Zr2AuAl3 [No. 166]
functional: MS2
average volume per atom: 17.5 Å^3/atom

HfZr5C6 [C2/m]
functional: DFT (r2SCAN)
unit-cell edge length a: 17.27 Å
cell length b: 3.324 Å
c lattice constant: 5.755 Å
ρ: 7.536 g cm⁻³
mean nearest-neighbour distance: 2.343 Å
conventional unit cell angle β: 109.5 degrees